Computed values

We ran optPBE-vdW on a sheet of PuBr3 [Cmcm] (1 layer) and found that its cleavage energy E_cl is 0.28 J m-2. When a sheet of SnZnSSe [P3m1] (3 layers) is calculated with DFT (LDA), the cleavage energy E_cl is 0.32 J m-2.